DFT results

PBE run on Cl2 Mg1 Na4 Te2(100) (I4/mmm), t_film = 8.8 Å finished: nearest-neighbor distance averaged over all atoms = 2.787 Å, slab thickness d between the centres of the outermost atoms = 6.182 Å, separation of the closest pair of atoms = 2.570 Å
PBEsol run on Mn2 P2 Pt1 Ru1(100) (Pmn2_1), t_film = 5.4 Å finished: nearest-neighbor distance averaged over all atoms = 2.330 Å, slab thickness d between the centres of the outermost atoms = 4.218 Å, separation of the closest pair of atoms = 2.243 Å